Q: What does HSE06-D3(BJ)//r2SCAN+rVV10 with a ωB97M-V cluster correction give for the reaction O-H* + Ti(OtBu)4 → O-Ti(OtBu)3* + tBuOH (first ligand exchange) on α-cristobalite SiO2(101) slab with 4.9 single Si–OH groups per square nanometer of surface (simulation box cross-sectional area: 1.63 nm2) (remark: r2SCAN+rVV10 missed its lab check on barriers)?
A: The activation energy Ea measured from the adsorbed state is 0.55 eV, the transition state energy ETS referenced to the non-interacting reactants is -0.79 eV, the reverse activation energy relative to the adsorbed products is 0.27 eV and the largest energy rise from any state to any later state along the reaction coordinate, including product desorption is 0.55 eV.

Q: What does RPBE//r2SCAN+rVV10 give for the reaction Ge2H5* + H* → GeH2* + GeH4(g) (elimination from an adsorbed fragment; the group's GeH3 leaves with the other site's H, and its Ge atom bonds to that site) at the two atoms of one dimer (Si-Ge2H5 and Si-H) on otherwise H-passivated Si(001)-(2 × 1) surface (simulation box cross-sectional area: 2.36 nm2) (remark: not checked against measurements; a higher saddle may lie on the way; the saddle covers only part of the step)?
A: The activation energy Ea is 2.45 eV.

Task: estimate the r2SCAN+rVV10 result for the etch step (*Ge)SiH3 + H(g) → *Ge• + SiH4(g) (H• breaking the last Si-Ge back bond, from the Si side) on Ge(111), with one H on each top Ge atom (1.25 nm² cell) (remark: this method missed its lab check on barriers; no saddle was found; semilocal DFT tends to lower or remove radicals' barriers).
Answer: activation energy from the initial state 0.00 eV and maximum energy climb along the path through desorption, from any state to a later one 0.17 eV